| crystal | symmetry | case | functional | remark | result |
|---|---|---|---|---|---|
| orthorhombic ordered Cd0.5Hg0.5As2 | P2221 | 2 + 2 superlattice | PBEsol | doubtful | density of states within about 0.4 eV of the Fermi energy 0.148 states/eV per atom |
| trigonal C2N2Ta2TiW | P3m1 | 1 + 1 superlattice | PW91 | - | density of states within about 0.4 eV of the Fermi energy 0.402 states/eV per atom |
| tetragonal CHf2NTi2 | I-4m2 | 1 + 1 superlattice | r2SCAN | doubtful: it includes the strain energy of another functional's geometry | ΔH_f -1.1 eV per atom |
| tetragonal CrNbP2W2 | P4mm | - | PBE | - | theoretical band-gap energy 0.0 eV |
| monoclinic ordered Cd0.5Zn0.25Hg0.25Se0.5Te0.5 | Pm | 1 + 1 superlattice | PBE | - | mass density 5.968 g/cc; average distance from each atom to its closest neighbor 2.645 angstrom; lattice parameter a 7.718 angstrom; lattice parameter b 4.463 angstrom; c lattice constant 7.751 angstrom; interaxial angle β in the conventional cell 109.6 degrees |
| cobalt(IV) oxide | - | free-standing 2D crystal, two layers, parallel, O over O | rev-vdW-DF2 | - | vacuum work function 7.9 eV |
| ZrSeTe | - | sheet, two layers, parallel, Te over Se | LDA | doubtful: the gap is so narrow that the bands may be crossed or inverted | theoretical band-gap energy 0.1 eV |
| orthorhombic LaO6RbZr2 | Amm2 | - | PBE | - | lattice parameter a 8.388 angstrom; lattice parameter b 5.887 angstrom; c lattice constant 5.945 angstrom; mass density 5.688 g/cc; average distance from each atom to its closest neighbor 2.204 angstrom; mean nearest-neighbour (NN) distance of zirconium for a coordination number of 6 2.110 angstrom |
| YNbN2S | P-6m2 | - | PBEsol | - | volume 15 Å³/atom |
| ordered In0.5Ga0.5S0.5Te0.5 | - | free-standing 2D crystal, two layers, turned 180°, S over Te | r²SCAN+D3(BJ)-ATM | doubtful | electron affinity 3.5 eV |
| hexagonal ClLiNTa | P-6m2 | - | PBEsol | doubtful | density of states within about 0.4 eV of the Fermi energy 0.405 states/eV per atom |
| triclinic ordered ScTa0.5Nb0.5O4 | P-1 | 2 + 2 superlattice | MACE-MPA-0 (machine-learned potential) | - | ΔH_f -3.3 eV per atom |
| hexagonal Al2BaLaSi2 | P6mm | 1 + 1 superlattice | PET-OMAD-S (machine-learned potential) | - | bulk elastic modulus 50 GPa |
| tetragonal Cu2MnS2Se2Sn | P-421m | 2 + 2 superlattice | RPBE | doubtful: it includes the strain energy of another functional's geometry | ΔH_f -0.3 eV per atom |
| trigonal ordered In0.5Ga0.5Sb | P3m1 | 4 + 4 superlattice | PBEsol | - | ΔH_f -0.1 eV per atom |
| MnFeCo6 | Pmm2 | 1 + 1 superlattice | PBE | doubtful | ΔH_f 0.0 eV per atom |
| carbon | - | free-standing 2D crystal | WC | - | vacuum work function 4.3 eV |
| MgSiS3 | - | sheet | rev-vdW-DF2 | - | lattice parameter a 3.445 angstrom; average distance from each atom to its closest neighbor 2.376 angstrom; z_max − z_min of the atomic positions 6.032 angstrom |
| monoclinic ordered Hf0.5Ti0.5N | C2/m | - | PBE | - | density of states within about 0.4 eV of the Fermi energy 0.390 states/eV per atom |
| zinc aluminum sulfide | - | free-standing 2D crystal, two layers, turned 180°, S over S | PBE+D3(BJ) | doubtful | vacuum work function 3.2 eV |
| orthorhombic ordered Ba0.5Sr0.5TiO3 | Pmma | 2 + 2 superlattice | LDA | - | volume 12 Å³/atom |
| plumbous iodide | - | free-standing 2D crystal, two layers, turned 180°, I over a deeper I | revPBE+D3 | - | ionization potential (IP) 6.3 eV |
| tungsten(IV) sulfide | - | free-standing 2D crystal | optB88-vdW | - | ionization potential (IP) 5.9 eV |
| stannic selenide | - | free-standing 2D crystal, two layers, parallel, Se over Sn | MACE-MPA-0+D3(BJ) (machine-learned potential) | - | interlayer binding energy of the bilayer 0.374 J/m² |
| 2H-CuAlO2 | P63/mmc | - | HSE06 | - | theoretical band-gap energy 3.6 eV |
| tungsten(IV) selenide | - | free-standing 2D crystal, two layers, turned 180°, Se over Se | LDA | - | ionization potential (IP) 5.4 eV |
| MoTe2 | - | sheet, two layers, turned 180°, Te over a hollow | rev-vdW-DF2 | - | lattice parameter a 3.535 angstrom; average distance from each atom to its closest neighbor 2.730 angstrom; z_max − z_min of the atomic positions 10.84 angstrom; centre-to-centre interlayer spacing 7.216 angstrom |
| ordered In0.5Ga0.5Te | - | free-standing 2D crystal, two layers, turned 180°, Te over a hollow | PBE+D3(BJ) | doubtful | electron affinity 4.0 eV |
| Al2SeS | - | sheet | PBE | - | theoretical smallest direct gap 2.706 eV |
| tetragonal BGaO8P2 | P-4 | 1 + 1 superlattice | SevenNet-0+D3(BJ) (machine-learned potential) | - | ΔH_f -2.2 eV per atom |
| rhombohedral Al2NP | R3m | - | MACE-MPA-0 (machine-learned potential) | - | isotropic shear modulus μ (Hill approximation) 53.11 GPa; VRH Young's modulus 137.8 GPa; second-order elastic constant C11 174.6 GPa; second-order elastic constant C12 76.63 GPa; second-order elastic constant C13 67.12 GPa; second-order elastic constant C33 262.1 GPa |
| trigonal FeMnPb4Se4Te2 | P3m1 | 1 + 1 superlattice | PBEsol | - | theoretical band-gap energy 0.0 eV |